When the reaction Si-O + H2 → Si-H + H-O of one molecule with one Si-O bond in a-Hf2Si2O5N2 (one 1.61 Å Si–O bond chosen for a low transition state, attacked Si bonded to 3 O and 1 N, leaving O bonded to 1 Si and 1 Hf at 97° to the bond) is calculated with r²SCAN on r²SCAN+rVV10 geometries (remark: the same calculation in r2SCAN+rVV10 missed its lab check on reaction energies; a learned potential made the glass; other bonds change too; the search is unsure in glasses with a metal; the attacked bond doesn't fully break), the energy of the product minus that of the free molecule plus the empty glass is 1.13 eV. We ran RPBE on a single Co adatom at a close-packed step of Ir(100) and found that its adsorption energy difference between the foot of the step and the terrace (step minus terrace, negative if the step is favored) is -0.199 eV. When substitutional vanadium on the Al site in alpha-Al2O3 (R-3c, No. 167) (spin magnetic moments of 0 and 1 μB in charge states +2 and +1, respectively) is calculated with r2SCAN (remark: such energies were too low in their lab check), the vertical PL energy, conduction band electron captured by the defect at q = +2 is 4.87 eV, the E_opt (vertical), electron photoionization to the conduction band from charge +1 is 7.09 eV, the vertical transition energy for radiative hole capture, initial charge state +1 is 0.06 eV and the Franck-Condon photoionization energy for hole release from charge +2 is 2.28 eV. When an H atom (neighbours Zn at 1.74 Å (which has 5 O), Zn at 1.76 Å (4 O), In at 2.27 Å (5 O); nearest O at 2.72 and 2.74 Å) at an O vacancy holding one H (charge +1; as H on metal; the missing O was bonded to 1 In, 1 Ga and 2 Zn; nearest metals Zn at 1.8 Å, Zn at 1.9 Å, In at 2.2 Å, Ga at 2.3 Å and Zn at 3.4 Å) in amorphous oxide with a metal composition of In:Ga:Zn = 2:1:3 is calculated with r2SCAN (remark: such values missed their lab check, which had only other elements; a learned potential made the glass; the sign means little, as η is near 1), the ²H quadrupolar coupling constant (C_Q) is 0.040 MHz and the EFG asymmetry parameter η is 0.89. When the aqueous equilibrium [Pb(SO4)(H2O)3] + SO4²⁻ ⇌ [Pb(SO4)2(H2O)3]²⁻ (ligand, in any protonation state: sulfate) is calculated with DLPNO-CCSD(T)/CBS//B3LYP-D4 plus ωB97M-V/SMD solvation with no outer waters (remark: the same calculation in ωB97M-V/SMD missed its lab check; the method's mean absolute error on like measurements is 9.5 log units), the decadic logarithm of the complexation constant at 25 °C is 5.0. When the protonolysis reaction SiCl(CH3)3(g) + CH3CH2OH(g) → Si(CH3)3(OCH2CH3)(g) + HCl(g) is calculated with PBE0-D3(BJ)//ωB97X-D3(BJ), the ΔrH(298 K) is 11.1 kJ mol⁻¹. We ran HSE06//r²SCAN+rVV10 on the reaction 1/2 F2(g) → F(surface) on F/GaAs(110) with 11.8 F atoms nm⁻² adsorbed on the originally clean surface (lateral cell area of 1.35 nm²) (remark: r2SCAN+rVV10 missed its lab check on metals; a rebuilt layer, which a real surface needn't reach) and found that its mean reaction energy between zero coverage and this coverage is -3.34 eV and its mean reaction energy between 8.9 nm⁻² and this coverage is -3.28 eV. When Ca on Zr's site next to F on O's site in monoclinic ZrO2 (P21/c) (charge -1, on the O site with 3 Zr at 2.05 to 2.16 Å) is calculated with r2SCAN, the Zr Bader charge (one atom, 4.1 Å from the defect center) is 2.64 e. We ran HSE06 on r²SCAN geometries on an O atom (bonded to 2 In, 1 Ga and 1 Zn; 2.99 Å from the defect) at an O vacancy holding two H (charge 0; as two H on metals; the missing O was bonded to 2 Ga and 1 Zn; nearest metals Zn at 1.7 Å, Ga at 1.9 Å, Ga at 2.1 Å, Ga at 3.1 Å and Zn at 3.3 Å) in amorphous In-Ga-Zn oxide (In:Ga:Zn = 1:2:1) (remark: such values missed their lab check; a learned potential made the glass) and found that its ¹⁷O QCC (C_Q) is 1.50 MHz. We ran HSE06 on Ta on Sn's site next to a vacancy of Sn in rutile SnO2 (P42/mnm) (charge -2, spin 1/2, about C1 symmetry, nucleus: Ta with 6 O at 1.82 to 2.15 Å, part of the defect, 5.03 Å from the atom with the most spin) (remark: transition-metal guests' couplings missed their lab check; the isotropic part lacks core polarization; in a test radical the isotropic part was over 25% off the all-electron value) and found that its dipolar hyperfine coupling constant of ¹⁸¹Ta (T in A∥ = a_iso + 2T) is 0.07 MHz. We ran TASK on r²SCAN+rVV10 geometries on Re-substituted 2H-MoS2 (P63/mmc, 2% of Mo replaced, N_Re = 3.7×10²⁰ cm⁻³) (bulk layered material, ordered neutral dopants, lattice constants fixed at pristine r2SCAN+rVV10 values, SOC neglected) (remark: not checked against measurements; its carriers are neither clearly free nor bound; the conduction band edge is ill-defined) and found that its shift of the lowest majority-spin component of the split CBM relative to the undoped CBM is -0.088 eV, its spectral weight carried by the lowest component of the split majority-spin conduction band edge is 13 %, its majority-spin energy shift due to doping of the second-lowest-lying level of the split conduction band bottom is -0.036 eV and its spectral weight of the second-lowest CBM-derived level (majority spin) is 74 %. When a Zn atom (bonded to 4 O; 2.72 Å from the defect) at an O vacancy (charge +2; the missing O was bonded to 2 Ga and 2 Zn; nearest metals Zn at 2.1 Å, Ga at 2.5 Å, Ga at 2.6 Å, Ga at 2.6 Å and Zn at 2.7 Å) in amorphous oxide of Ga and Zn in the atomic ratio 1:2 is calculated with HSE06 on r²SCAN geometries (remark: such values missed their lab check; a learned potential made the glass), the ⁶⁷Zn quadrupolar coupling constant C_Q is 40.6 MHz. When the Li(i)–v(Si) complex in Si (charge +1, spin 1, about C3v symmetry, nucleus: Si with 4 Si at 2.36 Å, 5.82 Å from the atom with the most spin, mean of 3 alike) is calculated with HSE06, the net spin within the atom's Voronoi cell is 0.015 electrons, the local s-channel spin population (PAW-sphere projection) is 0.001 electrons and the p contribution to the site's PAW-sphere spin magnetisation is 0.005 electrons. When the band of the Mo-O stretch of OH bonded to two La and Mo (one mode per cell) at the reacting site after the step O-H* + MoO2Cl2 → O-MoO2Cl* + HCl on hydroxyl-covered (0001) facet of hexagonal-phase La2O3 (10.0 OH/nm²) (lateral cell size 1.2 nm²) is calculated with r²SCAN+rVV10 (remark: such values missed their lab check in r2SCAN+rVV10; one of several forms of this termination; the product may have lower forms), the harmonic normal-mode frequency is 502 cm⁻¹ and the harmonic frequency of the deuterated isotopologue (D replacing H) is 495 cm⁻¹. When the Li(Zn)–F(O) complex in InGaZnO4 (P2/m, No. 10) (ordered cation arrangement, O site bonded to 3 In and 1 Zn at 2.12 Å on average, net magnetization 2 μB (q = +2), 1 μB (q = +1)) is calculated with DD-r²SCAN (remark: from an extrapolated curve; such barriers missed their lab check, and real ones can be far lower), the Eb,n (classical, CC diagram, q = +2 before capture) is 0.84 eV, the Marcus barrier height for electron trapping at the defect with charge +2 is 1.14 eV, the ΔEb for hole capture, q = +1 (classical, from potential energy curves along the configuration coordinate) is 0.08 eV and the Marcus barrier height for hole trapping at the defect with charge +1 is 0.09 eV. We ran HSE06 on the v(N)–O(N) complex in GaN (charge +1, spin 1/2, about Cs symmetry, nucleus: N with 4 Ga at 1.94 Å, 4.83 Å from the atom with the most spin, mean of 2 alike) and found that its isotropic hyperfine parameter A_iso of ¹⁴N is 16.4 MHz, its dipolar hyperfine coupling T of ¹⁴N (A∥ = A_iso + 2T) is 1.89 MHz, its quadrupolar coupling constant CQ for nitrogen-14 is 0.36 MHz, its EFG asymmetry parameter η is 0.40, its net spin within the atom's Voronoi cell is 0.041 electrons and its local s-channel spin population (PAW-sphere projection) is 0.006 electrons.